Crystal; Case; Functional; Remark; Binding energy of occupied level 17, counted from the highest, with levels of like energy grouped [eV]; Binding energy of occupied level 18, counted from the highest, with levels of like energy grouped [eV]; Binding energy of occupied level 19, counted from the highest, with levels of like energy grouped [eV]; Binding energy of occupied level 20, counted from the highest, with levels of like energy grouped [eV]; Binding energy of occupied level 21, counted from the highest, with levels of like energy grouped [eV]; Binding energy of occupied level 22, counted from the highest, with levels of like energy grouped [eV]
gaseous BCl3(py); name: trichloro(pyridine)boron; G0W0@ωB97X-D3(BJ)//ωB97X-D3(BJ); not checked against measurements; 22.1; 24.0; 24.1; 25.3; 25.7; 26.8